Simulation summary

Calculations on ordered MoTe1.5Se0.5 (space group No. 156) with r2SCAN+rVV10 yield a volume of 24.3 Å³ per atom.

Calculations on ThNiGeSi (space group No. 63) with DFT-PBEsol yield a volume of 17.6 Å³ per atom.